Simulation summary

## oxygen impurity at the CSL Σ9 (114)[1-10] symmetric tilt boundary in fcc rhodium, area per solute atom of 1.23 nm²
RPBE results
remark: the same calculation in r2SCAN missed its lab check
solute trapping energy at the most stable trap site relative to an interstitial site in bulk Rh, negative if trapped: -1.13 eV